DFT results

the transition state for diffusion of C into the Sc-terminated ScSi(010) surface (axes c < a < b, 1.7 C atoms/nm², between its most stable site on the surface and that up to 2.15 Å deep) was studied in rev-vdW-DF2 (remark: run without spin, though it may be magnetic), where its lower of the two C vibrational frequencies perpendicular to the path (host atoms fixed) equals 472 cm⁻¹ and its higher of the two C vibrational frequencies perpendicular to the path (host atoms fixed) equals 766 cm⁻¹.